{"compound": "CdHg2S2Se", "space_group": "Cmc21", "system": "(010) surface, 7.3 Å film", "method": "PBEsol+D3(BJ)", "computed E_gap [eV]": 1.21}
{"compound": "WMoRu3Co3", "space_group": "P-6m2", "system": "Rh substituting for Ru, 1 in 9", "method": "AM05", "DOS within ~0.4 eV of E_F [states/eV per atom]": 0.928}
{"compound": "YC", "space_group": "C2/m", "system": "neutral Y vacancy (5-fold site), 24-atom cell, C-rich", "method": "HSE06", "remark": "doubtful: it includes the strain energy of another functional's geometry", "defect formation enthalpy ΔH_f [eV]": 3.01}
{"compound": "tetragonal Cu1 Nb1 Ru2", "space_group": "P4/mmm, no. 123", "system": "neutral Cu on the Nb site (CuNb), 32-atom cell", "method": "HSE06", "DOS within ~0.4 eV of E_F [states/eV per atom]": 0.664}
{"compound": "trigonal Cs2 I3 K1", "space_group": "P3̄m1, no. 164", "system": "(101̄0) facet, 13.6 Å film", "method": "LDA", "E_vac − E_VBM [eV]": 5.19}
{"compound": "orthorhombic Cu3 Fe1 Pd4 Pt1", "space_group": "Fmm2, no. 42", "method": "PBEsol", "volume per atom [Å3/atom]": 13.3}
{"compound": "trigonal Hf1 N1 W1", "space_group": "P3m1, no. 156", "method": "HSE06", "DOS within ~0.4 eV of E_F [states/eV per atom]": 0.292}
{"compound": "ZrPt7Si2", "space_group": "I4/mmm", "system": "(100) surface, 4.0 Å film", "method": "optB88-vdW", "computed E_gap [eV]": 0.00}